DFT results

Compound, Symmetry, Method, Result, experiment
rock salt gallium telluride, "Fm-3m, #225", r2SCAN meta-GGA, formation energy from the elements -0.22 eV atom⁻¹, "GaTe (C2/m): formation enthalpy = -78.8 kJ/mol, or -0.40835 eV/atom (298 K, calorimetry)"
Mg4Pd5Au, "P4/mmm, #123", PET-MAD-S 1.6 (machine-learned potential), mean atomic volume 15.8 Å^3/atom, -